Computed values

Within DFT (r2SCAN), Cl on O's site in amorphous Ga2O3 (at an O site originally bonded to Ga at 1.81 Å, Ga at 1.89 Å, Ga at 1.90 Å) (remark: a learned potential made the glass; not checked against measurements; one site in one model; one of its charges may have a lower form; the ion has left its site, so it's more like an interstitial near a neutral vacancy; includes a lasting rearrangement of the glass) is found to have a charge-state transition level (+/−) under the CBM of -0.01 eV.
ZrI4* + AlI3* → AlI4* + ZrI3* on the Al-terminated (110) surface of D0₂₃ ZrAl3 was studied in r2SCAN+rVV10//rev-vdW-DF2 (remark: this method puts whole depositions too far uphill), where its ΔE_rxn (species adsorbed separately) equals 1.44 eV.
W(CO)6 on the bare Y2O3(111) surface, bixbyite structure (coverage 0.52 × 10¹⁴ cm⁻², molecular state) was studied in r2SCAN+rVV10 (remark: not checked against measurements), where its Ead (negative values indicate attraction to the surface) equals -2.13 eV.
gaseous SnCl2(PMe3) (name: dichloro(trimethylphosphine)tin) was studied in G0W0@ωB97X-D3(BJ)//ωB97X-D3(BJ), where its BE of occupied level 1 (levels counted from the highest, degeneracies grouped) equals 8.5 eV.
[Mg(C2O4)(OH)(H2O)3]− in water (octahedral, singlet, ligand bound by 2 carboxyl O; ligand, in any protonation state: oxalate) was studied in ωB97M-V/SMD//B3LYP-D4 with no outer waters, where its ligand carboxyl O–Mg Wiberg bond order equals 0.10, its Wiberg index for the magnesium–hydroxide bond equals 0.13, its minimum Mg–water Wiberg bond order equals 0.06 and its maximum Mg–OH₂ Wiberg bond index equals 0.09.
antipolar Pbca HfO2 co-doped with 6.25% Sc on the cation sublattice and 3.12% H on the anion sublattice (fully relaxed Hf30Sc2O62H2 supercell, one special quasi-random structure) was studied in DFT (r2SCAN) (remark: not checked against measurements), where its smallest pseudocubic lattice constant equals 5.003 Å, its median of the three pseudocubic lattice parameters equals 5.066 Å and its longest edge of the pseudocubic cell equals 5.221 Å.
An In atom (neighbours O at 2.07, 2.14 and 2.14 Å; nearest metal In at 3.11 Å; 2.99 Å from the defect) with the most spin in its sphere at an O vacancy holding one H (charge 0; as H on metal; the missing O was bonded to 2 In and 1 Ga; nearest metals Ga at 1.8 Å, In at 2.3 Å, Zn at 2.9 Å, In at 3.0 Å and Ga at 3.1 Å) in low-density amorphous InGaZnO4 (4.75 g/cm³) was studied in LAK on r2SCAN geometries (remark: not checked against measurements; a learned potential made the glass; the isotropic part lacks core polarization; this form is never the stable one in HSE06), where its isotropic ¹¹⁵In HFCC equals 7345 MHz, its ¹¹⁵In hyperfine coupling tensor principal component (smallest in magnitude) equals 7251 MHz, its intermediate-magnitude principal value of the ¹¹⁵In hyperfine tensor equals 7263 MHz and its principal hyperfine parameter Aii of ¹¹⁵In (largest in magnitude) equals 7522 MHz.
Within hybrid DFT (HSE06), the Zr-vacancy pair (Zr_La–v_O) in hexagonal lanthanum oxide (charge 0, spin 1/2, on the O site with 4 La at a mean 2.39 Å, about Cs symmetry, nucleus: La with 7 O at 2.37 to 2.88 Å, 3.62 Å from the atom with the most spin, mean of 2 alike) (remark: this charge is never the stable one) is found to have a Voronoi spin population of the atom of 0.041 electrons, a l = 1 component of the spin population in the atom's PAW sphere of 0.001 electrons, a d-projected spin magnetization within the atom's PAW sphere of 0.017 electrons and a f-projected spin magnetization within the atom's PAW sphere of 0.006 electrons.
polar orthorhombic (Pca21) Hf0.5Zr0.5O2 with Mg on 3.12% of the cation sites and Ta on 6.25% of the cation sites (stress-free, one quasi-random Zr15Hf14Ta2MgO64 cell, lowest unconstrained path found for polarization reversal in 32 formula units) was studied in r2SCAN+rVV10 (remark: not checked against measurements), where its transition-state energy for polarization switching, relative to the initial polar state equals 49.6 meV per formula unit.
trisilylamine adsorbed on Si(110), with one H on each top Si atom (coverage 0.80 per nm², intact) was studied in ωB97M-V//r2SCAN+rVV10 (remark: not checked against measurements), where its Ead (negative values indicate attraction to the surface) equals -0.48 eV.
Within PBEsol + non-self-consistent spin-orbit coupling on rescaled r2SCAN geometries, a freestanding 1.46 nm thick membrane with (110) surface orientation, made of osmium monosilicide (#221) (7-monolayer film, J ∥ [1-10], 300 K) (remark: not checked against measurements) is found to have a ballistic Landauer conductance per unit width at μ − EF = -0.2 eV of 9.41 G₀/nm, a ballistic Landauer conductance per unit width at μ − EF = -0.1 eV of 7.84 G₀/nm, a ballistic Landauer conductance per unit width at μ − EF = +0.1 eV of 6.43 G₀/nm and a ballistic Landauer conductance per unit width at μ − EF = +0.2 eV of 5.80 G₀/nm.
Within HSE06//r2SCAN+rVV10, the reaction N(surface) + 3/2 F2(g) → 3 F(surface) + 1/2 N2(g) on initially bare GaN(10-10), after replacing 1.0 N per nm² by 3 F each (surface unit cell of 0.99 nm²) (remark: not checked against measurements) is found to have a mean ΔE_rxn from zero up to this coverage of -11.60 eV.
Within HSE06 on r2SCAN geometries, an In atom (bonded to 5 O; 3.24 Å from the defect) at an O vacancy (charge +2; the missing O was bonded to 2 In and 1 Ga; nearest metals In at 2.5 Å, Ga at 2.6 Å, In at 2.6 Å, In at 3.2 Å and In at 3.5 Å) in amorphous InGaZnO_x (In/Ga/Zn molar ratio 4/1/1) (remark: such values missed their lab check, which had only other elements; a learned potential made the glass) is found to have a quadrupole coupling constant C_Q of ¹¹⁵In of -199 MHz.
An O atom (neighbours Ga at 1.86 Å (which has 5 O), Ga at 1.86 Å (3 O), Zn at 1.99 Å (5 O); 3.25 Å from the defect) at an O vacancy (charge +1; the missing O was bonded to 3 Ga; nearest metals Ga at 1.9 Å, Ga at 2.1 Å, Ga at 2.9 Å, Ga at 3.0 Å and Zn at 3.5 Å) in gallium zinc oxide (amorphous, 5 Ga per 1 Zn) was studied in DFT (r2SCAN) (remark: not checked against measurements; a learned potential made the glass; this form is never the stable one in HSE06), where its isotropic hyperfine interaction constant of the ¹⁷O nucleus equals -35.5 MHz, its principal ¹⁷O HFCC (smallest in magnitude) equals -27.1 MHz, its ¹⁷O hyperfine tensor eigenvalue of second-largest magnitude equals -27.4 MHz and its largest-magnitude ¹⁷O A-tensor principal component equals -52.1 MHz.
Si/Ti-terminated Ti5Si3(0001) with one Si atom 5.1 Å below the surface replaced by Sn was studied in r2SCAN+rVV10 on rescaled rev-vdW-DF2 geometries (remark: the same calculation in rev-vdW-DF2 missed its lab check on pure metals; the slab may have a lower magnetic state), where its E_sub (Sn replacing Si, solid α-Sn and solid Si references) equals 1.49 eV.
Within RPBE//rev-vdW-DF2, F elimination from adsorbed SiF4 to adsorbed SiF3 on Si-terminated IrSi(011) (lattice axes b < a < c) carrying 15.3 preadsorbed Si/nm² (1.57 nm² surface supercell) (remark: not checked against measurements; the surface itself rearranges; the layer is metastable) is found to have a ΔE_rxn (species adsorbed separately) of -1.17 eV.